Calculated properties

compound	symmetry	system	functional	result
SrLaCeN3	P3m1	(10-13) surface	r2SCAN	surface formation energy 0.89 J m-2
CuAuSiTe3	P21	temperature: 300	r2SCAN	c-axis phonon thermal conductivity κph at T = 300 K (Boltzmann transport equation, r²SCAN meta-GGA) 0.49 W m⁻¹ K⁻¹
Sc3S4	I4/mmm	-	r2SCAN	atomic volume 19.7 Å^3/atom
NaDyF4	Pnma	-	r2SCAN	phonon thermal conductivity κph in the direction where it is highest, from the Boltzmann equation with r2SCAN at 300 K 3.02 W m⁻¹ K⁻¹